Simulation summary

With r2SCAN meta-GGA, we obtain for MgHfZn2 (P4/mmm) a cell volume per atom of 17.4 Å3/atom.